unsupported (110) nanosheet comprising 8 cationic layers of orthorhombic Pca21-HfO2, polar axis c, 2×1 cell, bare | r2SCAN on r2SCAN+rVV10 geometries (remark: not checked against measurements) | surface energy (mean of both faces) 1.8 J/m² | energy relative to the bulk monoclinic (P21/c) phase 580.3 meV per cation | energy of the crystal that it was cut from relative to the bulk monoclinic (P21/c) phase 61.7 meV per cation | magnitude of the difference between its faces' vacuum levels 0.00 eV
a free-standing (101) film of 8 cation layers cut from polar orthorhombic (Pca21) ZrO2, polar axis c, with 2 H2O taken up on each face and 1 × (H⁺ taken off on the positive face and H⁺ added on the negative face) per 37 Å² cell | LDA on r2SCAN+rVV10 geometries (remark: not checked against measurements) | surface energy (mean of both faces, relative to the crystal and free H2O at 0 K) 0.1 J/m² | energy relative to the bulk monoclinic (P21/c) phase and free H2O at 0 K 77.7 meV per cation | energy of the crystal that it was cut from relative to the bulk monoclinic (P21/c) phase 40.1 meV per cation | energy change from the bare film (per cell, taking up H2O, negative if favorable) -8.762 eV
M-phase (P21/c) Hf0.5Zr0.5O2 (-101) film with 12 layers of metal ions and vacuum on both sides, Hf and Zr in alternate planes, bare | r2SCAN+rVV10 (remark: not checked against measurements) | surface energy (mean of both faces) 1.7 J/m² | energy relative to the bulk monoclinic (P21/c) phase 318.1 meV per cation | magnitude of the difference between its faces' vacuum levels 0.01 eV